PbInPdRhBa(103) surface (P4/nmm) by DFT-r2SCAN -> workfunction 3.49 eV
Al4BeB2O10 (P21/c) by DFT-r2SCAN -> mean atomic volume 7.8 Å^3/atom
Nd12CsTe14 (Pmm2) by r2SCAN+rVV10 -> formation energy -1.68 eV atom⁻¹
Zn2PtTi5 (P-4m2) by DFT-r2SCAN (remark: the magnetic order is undecided) -> largest atomic magnetic moment 0.79 μB, magnetization 0.00 T, abs(P(E_F)) 0.00 %, energy of the lowest non-ferromagnetic order relative to the ferromagnetic state -2 meV per magnetic atom